Calculated properties

Compound & Symmetry & System & Functional & Specific surface energy [J/m^2] \\
\hline
Zr$_{3}$TaCo$_{8}$(01-12) surface & R3m & - & DFT (r2SCAN) & 2.46 \\
Ti$_{6}$AuIn(201) surface & Pm-3 & - & DFT (PBEsol) & 2.19 \\
Nb$_{5}$AlSn$_{2}$(001) surface & I4/mcm & - & DFT (r2SCAN) & 1.92 \\
β-pyrochlore CsW$_{2}$O$_{6}$(110) surface & - & - & DFT (r2SCAN) & 0.69 \\
Zr2Si & I4/mcm & (211) surface & DFT (r2SCAN) & 2.07 \\
La$_{3}$ZnO(100) surface & Pm-3m & - & r2SCAN+rVV10 & 0.97 \\
K$_{2}$Ca$_{2}$Ge$_{2}$O$_{7}$(20-21) surface & P-31m & - & DFT (r2SCAN) & 0.89 \\
MgHg$_{2}$O$_{3}$(101) surface & Cmc2$_{1}$ & - & DFT (r2SCAN) & 0.61 \\